First-principles data

We ran LAK ΔSCF on r²SCAN geometries on a Zn atom (with a share of the trapped electrons; neighbours O at 1.93 and 1.97 Å; nearest metal Zn at 2.37 Å; 1.53 Å from the defect) at an O vacancy with one H 3.2 Å away (charge -1; as H on metal; the missing O was bonded to 4 Zn; the metals nearest to the vacant site are Zn at 1.5 Å, Zn at 1.6 Å, Zn at 2.0 Å, Zn at 2.7 Å and Zn at 3.2 Å) in amorphous In-Zn oxide (In:Zn = 1:3) (remark: not checked against measurements; a learned potential made the glass; it may ionize in a larger cell; metals trap two of the electrons, and in HSE06 such forms are almost never as stable as charge +1; without the cell's charged background, about 0.2 eV higher per unit of positive charge) and found that its Zn 2p chemical shift in binding energy, referenced to the average of all Zn sites in the defect-free film is 0.17 eV.
We ran LAK ΔSCF on r²SCAN geometries on a Zn atom (neighbours O at 1.90, 2.07 and 2.08 Å; H at 1.57 Å; nearest metal In at 3.07 Å; 1.57 Å from the defect) at an O vacancy holding one H (charge -1; as H on metal; the missing O was bonded to 3 In and 1 Zn; nearest metals In at 2.0 Å, In at 2.0 Å, Zn at 2.3 Å, In at 2.7 Å and Zn at 3.2 Å) in amorphous indium gallium zinc oxide with an atomic ratio of In:Ga:Zn = 4:2:3 (remark: not checked against measurements; a learned potential made the glass; it may ionize in a larger cell; metals trap two of the electrons, and in HSE06 such forms are almost never as stable as charge +1; without the cell's charged background, about 0.2 eV higher per unit of positive charge) and found that its Zn 2p chemical shift in binding energy, referenced to the average of all Zn sites in the defect-free film is -0.18 eV.
When a Zn atom (neighbours O at 1.90, 1.97 and 2.05 Å; H at 1.65 Å; nearest metal Zn at 2.99 Å; 1.65 Å from the defect) at interstitial H (charge -1; as H on metal; nearest metals Zn at 1.6 Å, Zn at 1.8 Å, Ga at 2.8 Å, Zn at 2.9 Å and Zn at 2.9 Å) in a-Ga-Zn-O (cation ratio Ga:Zn = 1:1) is calculated with r²SCAN ΔSCF (remark: not checked against measurements; a learned potential made the glass; usually not the lowest form at this charge; without the cell's charged background, about 0.2 eV higher per unit of positive charge), the Zn 2p chemical shift in binding energy, referenced to the average of all Zn sites in the defect-free film is -0.45 eV.
We ran HSE06 ΔSCF on r²SCAN geometries on a Zn atom (with a share of the trapped electrons; neighbours O at 1.98, 2.05 and 2.12 Å; nearest metal Zn at 2.37 Å; 2.39 Å from the defect) at interstitial H (charge -1; as a hydroxyl; nearest metals Zn at 2.4 Å, Zn at 2.5 Å, Zn at 2.7 Å, Zn at 2.8 Å and Zn at 2.8 Å) in a-In-Zn-O (cation ratio In:Zn = 1:5) (remark: not checked against measurements; a learned potential made the glass; it may ionize in a larger cell; metals trap two of the electrons, and in HSE06 such forms are almost never as stable as charge +1; without the cell's charged background, about 0.2 eV higher per unit of positive charge) and found that its Zn 2p chemical shift in binding energy, referenced to the average of all Zn sites in the defect-free film is -0.10 eV.
When a Zn atom (neighbours O at 1.90, 1.97 and 1.98 Å; H at 1.72 Å; nearest metal Ga at 3.01 Å; 1.72 Å from the defect) at an O vacancy holding two H (charge 0; as two H on metals; the missing O was bonded to 1 In, 1 Ga and 1 Zn; nearest metals Ga at 1.7 Å, Zn at 2.0 Å, In at 2.6 Å, Zn at 3.0 Å and In at 3.6 Å) in a-InGaZnO4 (low density, 5.24 g/cc) is calculated with LAK ΔSCF on r²SCAN geometries (remark: not checked against measurements; a learned potential made the glass; includes a lasting rearrangement of the glass), the Zn 2p chemical shift in binding energy, referenced to the average of all Zn sites in the defect-free film is -0.09 eV.
We ran HSE06 ΔSCF on r²SCAN geometries on a Zn atom (neighbours O at 1.95, 1.96, 1.99 and 2.05 Å; nearest metal Ga at 2.99 Å) in amorphous In-Ga-Zn oxide (In:Ga:Zn = 2:3:1) (defect-free, quenched sample 7) (remark: not checked against measurements; a learned potential made the glass) and found that its Zn 2p chemical shift in binding energy, referenced to the average of all Zn sites in the defect-free film is -0.06 eV.
We ran HSE06 ΔSCF on r²SCAN geometries on Pb on the Zn site (PbZn) in zincblende ZnS (F-43m) (charge 0, atom: Zn with 4 S at 2.33 to 2.34 Å, 5.4 Å from the defect) (remark: such values missed their lab check, which had only other elements) and found that its Zn 2p binding energy shift with respect to the pristine bulk is 0.03 eV.
When a Zn atom (with a share of the trapped electrons; neighbours O at 2.03, 2.14, 2.21 and 2.49 Å; nearest metal Zn at 2.58 Å; 1.62 Å from the defect) at an O vacancy (charge 0; the missing O was bonded to 3 Zn; nearest metals Zn at 1.6 Å, Zn at 1.7 Å, Zn at 2.1 Å, Zn at 3.0 Å and Zn at 3.0 Å) in amorphous indium gallium zinc oxide with an atomic ratio of In:Ga:Zn = 1:1:4 is calculated with LAK ΔSCF on r²SCAN geometries (remark: not checked against measurements; a learned potential made the glass), the Zn 2p chemical shift in binding energy, referenced to the average of all Zn sites in the defect-free film is -0.13 eV.
We ran HSE06 ΔSCF on a Zn atom (bonded to 3 O at 1.82 to 1.99 Å; 2.8 Å from the defect's centre; 0.2 Å into the amorphous InGa3Zn2O8 from the interface) at an O vacancy (charge +2; 0.2 Å into the amorphous InGa3Zn2O8 from the interface) in a stack of amorphous InGa3Zn2O8 capped with amorphous Al2O3 (remark: atoms' shifts narrowly missed their lab check; one small model of the interface; includes a wider rearrangement of the stack) and found that its core-level shift (CLS) of Zn 2p from its mean binding energy inside the pristine (defect-free) amorphous InGa3Zn2O8 is 1.90 eV.
We ran HSE06 ΔSCF on a Zn atom (bonded to 3 O at 1.99 to 2.06 Å and 1 N at 2.00 Å; bonded to the added N; 7.0 Å into the amorphous InGaZn4O7 from the interface) at N on O's site with added H (charge 0; 6.8 Å into the amorphous InGaZn4O7 from the interface) in a stack of amorphous InGaZn4O7 capped with amorphous HfO2 (remark: atoms' shifts narrowly missed their lab check; one small model of the interface) and found that its core-level shift (CLS) of Zn 2p from its mean binding energy inside the pristine (defect-free) amorphous InGaZn4O7 is -0.13 eV.
We ran HSE06 ΔSCF on r²SCAN geometries on a Zn atom (neighbours O at 1.87, 1.96 and 1.98 Å; nearest metal In at 3.19 Å; 2.28 Å from the defect) at an O vacancy (charge +2; the missing O was bonded to 2 In and 2 Zn; nearest metals Zn at 2.3 Å, In at 2.3 Å, In at 2.4 Å, Zn at 2.9 Å and Zn at 3.2 Å) in amorphous indium gallium zinc oxide with an atomic ratio of In:Ga:Zn = 1:1:2 (remark: not checked against measurements; a learned potential made the glass; includes a lasting rearrangement of the glass; without the cell's charged background, about 0.2 eV higher per unit of positive charge) and found that its Zn 2p chemical shift in binding energy, referenced to the average of all Zn sites in the defect-free film is 1.08 eV.
When a Zn atom (neighbours O at 1.86, 1.91 and 2.02 Å; nearest metal Ga at 2.92 Å) in a-Ga-Zn-O (cation ratio Ga:Zn = 1:5) (quenched structure 4, no defects) is calculated with HSE06 ΔSCF on r²SCAN geometries (remark: not checked against measurements; a learned potential made the glass), the Zn 2p chemical shift in binding energy, referenced to the average of all Zn sites in the defect-free film is 0.63 eV.
When a Zn atom (with a share of the trapped electrons; neighbours O at 1.97, 2.01 and 2.16 Å; nearest metal In at 2.71 Å; 1.57 Å from the defect) at an O vacancy (charge 0; the missing O was bonded to 3 In and 1 Zn; nearest metals Zn at 1.6 Å, In at 2.1 Å, In at 2.3 Å, In at 2.8 Å and In at 2.9 Å) in amorphous indium gallium zinc oxide with an atomic ratio of In:Ga:Zn = 5:1:6 is calculated with r²SCAN ΔSCF (remark: not checked against measurements; a learned potential made the glass), the Zn 2p chemical shift in binding energy, referenced to the average of all Zn sites in the defect-free film is 0.33 eV.
We ran LAK ΔSCF on r²SCAN geometries on a Zn atom (neighbours O at 1.92, 1.94 and 2.03 Å; H at 1.77 Å; nearest metal Zn at 2.73 Å; 1.77 Å from the defect) at an O vacancy holding one H (charge +1; as H on metal; the missing O was bonded to 1 In and 3 Zn; nearest metals Zn at 2.0 Å, In at 2.2 Å, Zn at 2.3 Å, In at 3.0 Å and Zn at 3.1 Å) in amorphous In-Zn oxide (In:Zn = 1:1) (remark: not checked against measurements; a learned potential made the glass; includes a lasting rearrangement of the glass; without the cell's charged background, about 0.2 eV higher per unit of positive charge) and found that its Zn 2p chemical shift in binding energy, referenced to the average of all Zn sites in the defect-free film is 0.17 eV.
When a Zn atom (with a share of the trapped electrons; neighbours O at 1.93, 2.02 and 2.12 Å; nearest metal Zn at 2.51 Å; 2.54 Å from the defect) at interstitial H (charge -1; as a hydroxyl; nearest metals Zn at 2.5 Å, Ga at 2.5 Å, Zn at 2.5 Å, Ga at 2.7 Å and Zn at 3.0 Å) in amorphous indium gallium zinc oxide with an atomic ratio of In:Ga:Zn = 1:3:6 is calculated with HSE06 ΔSCF on r²SCAN geometries (remark: not checked against measurements; a learned potential made the glass; metals trap two of the electrons, and in HSE06 such forms are almost never as stable as charge +1; includes a lasting rearrangement of the glass; without the cell's charged background, about 0.2 eV higher per unit of positive charge), the Zn 2p chemical shift in binding energy, referenced to the average of all Zn sites in the defect-free film is -0.04 eV.
We ran HSE06 ΔSCF on r²SCAN geometries on a Zn atom (with a share of the trapped electrons; neighbours O at 2.00, 2.00 and 2.15 Å; nearest metal Zn at 2.35 Å; 3.92 Å from the defect) at interstitial H (charge -1; as a hydroxyl; nearest metals Zn at 2.2 Å, In at 2.5 Å, Zn at 2.5 Å, Zn at 2.6 Å and Zn at 2.7 Å) in a-In-Zn-O (cation ratio In:Zn = 1:2) (remark: not checked against measurements; a learned potential made the glass; it may ionize in a larger cell; metals trap two of the electrons, and in HSE06 such forms are almost never as stable as charge +1; includes a lasting rearrangement of the glass; without the cell's charged background, about 0.2 eV higher per unit of positive charge) and found that its Zn 2p chemical shift in binding energy, referenced to the average of all Zn sites in the defect-free film is 0.14 eV.